Calculated properties

Crystal  Symmetry  Case  Method  Remark  ²⁹Si isotropic hf coupling (Axx + Ayy + Azz)/3 [MHz]  Axial spin-dipolar term b of the ²⁹Si A-tensor (A∥ = a_iso + 2b) [MHz]
diamond cubic Si  Fd-3m  arsenic–fluorine defect pair (As_Si–F_i), charge +1, spin 1/2, about Cs symmetry, nucleus: Si with 3 Si at 2.34 to 2.35 Å and 1 As at 2.39 Å, 3.44 Å from the atom with the most spin  PBEsol on HSE06 geometries  this charge is never the stable one; probably depends on the cell's size; the isotropic part lacks core polarization  -19.0  0.17